[DFT (r2SCAN)] Fe6GaSi (P4/mmm): rms displacement of Fe along c at 298 K = 0.068 Å, root mean square atomic displacement (Fe, ⊥ c, 298 K) = 0.068 Å, rms displacement of Ga along c at 298 K = 0.068 Å, root mean square atomic displacement (Ga, ⊥ c, 298 K) = 0.068 Å, rms displacement of Si along c at 298 K = 0.071 Å, root mean square atomic displacement (Si, ⊥ c, 298 K) = 0.071 Å